{"formula": "hexagonal InCu3", "sg": "P6_3/mmc, no. 194", "xc": "r²SCAN, for the best-conducting or the mean polarisation", "remark": "above a zero of ε1 at 2.44 eV that is too damped to count", "Epl of the lowest plasmon mode (best-conducting or average polarization) [eV]": 12.61}
{"formula": "Sc2Ir3Al", "sg": "Cmmm", "xc": "r2SCAN", "volume per atom [Å3/atom]": 15.5}